Cs3K2NaP3H3 (space group R3)
functional: DFT (LDA)
remark: doubtful: it includes the strain energy of another functional's geometry
ΔE_mix vs. P3m1 CsNaPH and P3m1 CsKPH: -0.359 meV atom⁻¹